Computed values

r²SCAN run on tetragonal Ag2In5 [I4/mmm], Al_In (site 2 of 3), 1 in every 25 substituted finished: energy of substitution = 0.34 eV